DFT results

* 4H-SiC (P63mc), Zn on Si's site, 4H polytype, charge 0, spin 1, on the hexagonal site of Si, about Cs symmetry, nucleus: Zn with 4 C at 1.96 to 2.12 Å, part of the defect, 2.12 Å from the atom with the most spin: PBEsol on HSE06 geometries (remark: the isotropic part lacks core polarization) isotropic hyperfine coupling constant of ⁶⁷Zn -14.2 MHz, axial hyperfine parameter b(⁶⁷Zn) (where A∥ = a + 2b) -4.70 MHz
* magnesium monoxide, nearest-neighbor Na_Mg–N_O pair, charge +3, C1 symmetry, local vibrational mode: the highest of 3: r2SCAN (remark: its lab check passed, but had no case like this) harmonic frequency 988 cm-1, harmonic wavenumber after ¹⁴N → ¹⁵N isotopic substitution at the defect N atom 969 cm-1
* underdense amorphous InGaZnO4 of density 4.75 g/cm³, O atom (neighbours In at 2.07 Å (which has 5 O), In at 2.09 Å (4 O), In at 2.17 Å (5 O); 2.3 Å from the defect) at an O vacancy (charge +1; the missing O was bonded to 3 In; nearest metals In at 1.8 Å, In at 2.0 Å, In at 2.2 Å, Zn at 3.2 Å and Zn at 3.4 Å): HSE06 on r²SCAN geometries (remark: not checked against measurements; a learned potential made the glass; this form is never the stable one in HSE06) ¹⁷O a_iso -44.0 MHz, smallest-magnitude principal value of the ¹⁷O hyperfine tensor -28.1 MHz, ¹⁷O hyperfine tensor eigenvalue of second-largest magnitude -28.7 MHz, ¹⁷O hyperfine coupling A_zz (largest-magnitude principal value) -75.2 MHz
* porous OSG (SiCOH) with CH3/Si = 2/3 (Si27C18O45H54 cell), reaction Si-O + HF → Si-F + H-O of one molecule with one Si-O bond, one representative Si–O–Si bridge (angle 139°, bond to be broken 1.62 Å), attacked Si linked to 3 O and 1 C, leaving O to 2 Si, molecule alongside but not yet reacted: r²SCAN+rVV10 (remark: the glass is a bond-switching model) net charge on the attacked Si by Bader partitioning 3.15 e, atoms-in-molecules (AIM) net charge of the leaving oxygen -1.64 e, Bader charge q of the F from the incoming molecule -0.80 e, Bader charge of the transferred hydrogen 0.76 e
* IrO(CH2CHCHCH2)* → IrO* + CH2CHCHCH2* on Ir(111): rev-vdW-DF2 breaking Ir-C bond distance at the TS 2.43 angstrom, modulus of the imaginary harmonic frequency of the transition structure on a rigid slab 78 cm-1, q_Bader(ads) at the TS -0.25 e, ΔZPE‡ (forward) -0.09 eV
* F⁻ formation from gaseous MoF3Cl3 by electron-induced ion-pair dissociation, leaving MoF2Cl3⁺: B2GP-PLYP-D3(BJ)//ωB97X-D3(BJ) (remark: not checked against measurements) 0 K thermochemical threshold energy 8.94 eV
* Y–O bond cleavage in YF2(H2O)-OY(OH)2(H2O) (a cluster model of Y2O3) by HF in aqueous solution, alternative path (not the lowest found) with the incoming ligand adding to the metal first, 3 extra explicit waters, 1 M etchant: r²SCAN-D4/SMD//B3LYP-D4 (remark: this method missed its lab check; the metal has fewer neighbors than in many solids, so may react far more easily than its film; the metal may hold too few waters; ωB97M-V's barriers on metals are below measured ones; forms with a further bridge, which can be much lower, were left out) ΔG‡(25 °C, largest rise from reactants or any earlier minimum) 44.0 kJ mol⁻¹
* the gas-phase dissociative electron attachment e⁻ + InH2(NHtBu) → InH2⁻ + NHtBu: ωB97M-V//ωB97X-D3(BJ) (remark: not checked against measurements) 0 K thermochemical threshold energy 1.68 eV
* the reaction SiH2OCH(CH2N(CH3)2)(CH3)* → dmap* + SiH2* on Cu(111), dmap: 1-dimethylamino-2-propoxide: r²SCAN+rVV10//rev-vdW-DF2 (remark: not checked against measurements) reaction energy at infinite separation of the adsorbed species 0.44 eV
* (130) twin interface in C54-phase TiSi2, with c the longest axis and a the shortest: r2SCAN d_min(Si-Si) 2.39 angstrom, shortest silicon-titanium distance 2.46 angstrom, d_min(Ti-Ti) 3.07 angstrom
* cobalt monosilicide (P2_13), randomly distributed Si vacancies, 6% of Si sites or 3.1 defects per 100 total sites, initial magnetic moments parallel: PBEsol root mean square deviation (RMSD) of atomic positions from the lattice sites 0.08 angstrom, largest principal strain against the perfect crystal at equal volume (in any cell, uncertain by up to 2 points) 0.1 %
* cyclo[CH(SiH3)CHCHCHCH] on Ru/Si-terminated CsCl-type RuSi(110): r²SCAN+rVV10//rev-vdW-DF2 (remark: the same calculation in rev-vdW-DF2 missed its lab check on binding energies) free energy of adsorption with harmonic vibrational contributions at 200 °C and 10 Pa -1.22 eV, free energy of adsorption with harmonic vibrational contributions at 300 °C and 10 Pa -0.90 eV, free energy of adsorption with harmonic vibrational contributions at 400 °C and 10 Pa -0.59 eV
* tantalum replacing one aluminum atom in the outermost layer of the (110) surface of NiAl terminated by aluminum and nickel: BEEF-vdW on rescaled rev-vdW-DF2 geometries (remark: the same calculation in rev-vdW-DF2 missed its lab check on pure metals) substitution energy of Ta for Al relative to bulk Ta and bulk Al 1.52 eV, E_seg (vs. equivalent site 4.2 Å deep, negative when this site is preferred) 0.12 eV
* B-doped wurtzite AlN with B on 4.17% of cation sites, (0001) film, +2% epitaxial strain, one Al46B2N48 SQS supercell: PBEsol (remark: not checked against measurements) a-axis lattice constant 3.153 angstrom, unit-cell dimension along the c axis 4.886 angstrom
* attack of OH⁻(aq) that breaks the Y–O bond of Y(OH)2(H2O)-OSi(OH)3 (a cluster representing yttrium silicate), microsolvated by 3 additional H2O, c(etchant) = 1 mol/L, bond hydrolysis: r²SCAN-D4/SMD//B3LYP-D4 (remark: this method missed its lab check; the change with temperature is unreliable; the metal has fewer neighbors than in many solids, so may react far more easily than its film; the metal may hold too few waters; ωB97M-V's barriers on metals are below measured ones; forms with a further bridge, which can be much lower, were left out) log10 of the per-bond transition state theory rate in s⁻¹ at 80 °C in 1 M etchant 8.6
* out-diffusion of carbon at the stepped (321) surface of molybdenum, 1.8 C atoms/nm², from the lowest-energy site at a depth of 2.15–4.3 Å to the lowest-energy site within 2.15 Å below the surface: BEEF-vdW on rescaled rev-vdW-DF2 geometries overall energy barrier without zero-point correction 1.44 eV
* Al2O3 on GaN(0001), Ga atom (bonded to 3 N at 1.87 Å; 2.2 Å from the defect's centre; 1.3 Å into the GaN from the interface at the Ga face (0001) of GaN) at an O vacancy (charge +2; 0.8 Å into the amorphous Al2O3 from the interface at the Ga face (0001) of GaN) in a stack: HSE06 (remark: one small model of the interface; the glass has partly ordered; includes a wider rearrangement of the stack) Ga IAO charge (ground state) 0.95 e
* bare Ru(0001) versus methylated amorphous SiO2 (a model of SiOCH), with 2.8 Si-CH3 and 1.4 OH per nm², initial uptake of bis(ethylcyclopentadienyl)ruthenium after the inhibitor thiophene (100 Pa; a layer with a one-molecule gap in each cell wherever it stays), precursor at 10 Pa: transition-state theory on optB88-vdW//r²SCAN+rVV10 (no better than guessing on published processes) (remark: r2SCAN+rVV10 missed its lab check on sticking probabilities; first steps on ideal surfaces, not a film's selectivity; one patch of a glass that a learned potential made; the limits are for a further step that takes 1 s or no time; the slab may have a lower form; this approach missed its lab check on selectivity; uptake on Ru(0001) may be too high; uptake on SiOCH may be too high) lower limit of log10 of the uptake-rate ratio Ru(0001)/SiOCH at 150 °C 14.3, upper limit of log10 of the uptake rate on Ru(0001) over that on SiOCH at 150 °C 18.0
* Cl⁻ formation from gaseous LaCl2Br by electron-induced ion-pair dissociation, leaving LaClBr⁺: PBE0-D3(BJ)//ωB97X-D3(BJ) (remark: not checked against measurements) 0 K thermochemical threshold energy 7.66 eV
* initially bare Si0.5Ge0.5(100), with buckled dimers (p(2×2)), after adsorbing 9.8 F per nm², reaction HF(g) → F(surface) + 1/2 H2(g), 1.23 nm² surface cell: r²SCAN+rVV10 (remark: this method missed its lab check on metals; a rebuilt layer, which a real surface needn't reach; one random arrangement of the alloy) mean differential reaction energy over the range from zero to this coverage -1.71 eV
* stack of SiO2 on Si(001) (model 4), interface index 1: r2SCAN (remark: one small model of the interface; the same calculation in HSE06 missed its lab check) valence band edge of Si relative to that of amorphous SiO2 2.80 eV, conduction band edge offset between Si and amorphous SiO2 (positive when the Si edge is lower) 2.81 eV
* alpha-quartz SiO2 (P3221), Sn on Si's site, net spin 0 μB at charge 0 and 1 μB at charge -1: HSE06 (remark: the same atoms are lower as another defect) acceptor ionization energy (0/1-) 6.23 eV, (0/1-) CTL below the CBM 1.59 eV
* transition state of the gas-phase reaction CoCp(CO) + HOSiH2OSiH2OH → CoH(OSiH2OSiH2OH)Cp(CO), triplet path; second reactant: a molecular model of a pair of neighbouring silanols; surface modeled: silica: ωB97X-D3(BJ) imaginary-mode wavenumber (magnitude) 730 cm-1, length of the additional Co-O bond between the two reactants 2.47 angstrom, Co-O MBO (additional reactant–reactant bond) 0.18, Σq_Hirshfeld (atoms of reactant 1) 0.28 e, total spin population on the atoms of the first reactant 2.02
* decomposition SiCl3N(CH3)2* → SiCl2N(CH3)2* + Cl* over Si-terminated PtSi(011), indexed with b < a < c: harmonic transition-state theory on optB88-vdW//rev-vdW-DF2 (remark: the same calculation in rev-vdW-DF2 missed its lab check on barriers) base-10 logarithm of the forward reaction rate constant in s⁻¹ at 200 °C 5.9, base-10 logarithm of the forward reaction rate constant in s⁻¹ at 300 °C 7.1, base-10 logarithm of the forward reaction rate constant in s⁻¹ at 400 °C 7.9, log10 k_b (s⁻¹ per site, unit coverages) at 300 °C -5.4, log10 of the reactive sticking coefficient at 300 °C -3.6